First-principles data

Task: estimate the ωB97M-V//ωB97X-D3(BJ) result for gaseous GaMe2(iPr) (name: isopropyldimethylgallium) (remark: not checked against measurements; the ion is at best metastable).
Answer: adiabatic electron affinity -0.07 eV and anion vertical detachment energy 0.68 eV